Simulation summary

| compound | symmetry | case | theory | lowest zone-centre optic mode frequency (negative when imaginary) [cm-1] |
|---|---|---|---|---|
| LiCoOSe | R3m, #160 | at 4.5 GPa | PBEsol | 198.7 |
| MnCl₂ | - | sheet | PBE | 127.5 |